ωB97M-V/SMD//B3LYP-D4 with no outer waters gives the aqueous conversion of [Mo(OH)4(H2O)2] and C6H8O7 into [Mo(C6H6O7)(OH)2(H2O)] with elimination of 3 H2O (ligand, in any protonation state: citrate) (remark: not checked against measurements, and ωB97M-V/SMD's mean absolute error on binding constants is 9.3 log units) a log K at 25 °C of 12.0 and a standard Gibbs free energy of reaction at 25 °C of -68.6 kJ/mol. r2SCAN-D4/SMD//B3LYP-D4 with 12 explicit outer waters predicts that the solution equilibrium [Ge(OH)6]^2- + C2H4O3 <=> [Ge(C2H2O3)(OH)4]^2- + 2 H2O with water as the solvent (ligand, in any protonation state: glycolate) (remark: not checked against measurements, and ωB97M-V/SMD's mean absolute error on binding constants is 2.5 log units) has a log K at 25 °C of 9.9. ωB97M-V/SMD//B3LYP-D4 with 12 explicit outer waters gives the aqueous conversion of [Hf(OH)4(H2O)2] and C5H9NO4 into [Hf(C5H7NO4)(OH)2(H2O)2] with elimination of 2 H2O (ligand, in any protonation state: L-glutamate) (remark: not checked against measurements, and ωB97M-V/SMD's mean absolute error on binding constants is 2.5 log units) a log K at 25 °C of 7.3 and a standard Gibbs free energy of reaction at 25 °C of -41.5 kJ/mol. ωB97M-V/SMD//B3LYP-D4 with 12 explicit outer waters predicts that the formation of [Ti(C2O4)2(H2O)3] and H2O from [Ti(C2O4)(OH)2(H2O)2] and C2H2O4 in aqueous solution (ligand, in any protonation state: oxalate) (remark: not checked against measurements, and ωB97M-V/SMD's mean absolute error on binding constants is 2.5 log units) has a log K at 25 °C of 1.8 and a standard Gibbs free energy of reaction at 25 °C of -10.5 kJ/mol.